Calculated properties

Ca+Zr co-substituted AlN in the zinc blende structure (cation site fractions: Ca 12.5%, Zr 12.5%), zero stress, one Al36Ca6Zr6N48 special quasirandom structure (SQS); r²SCAN+rVV10 (remark: not checked against measurements); unit-cell parameter a: 4.547 Å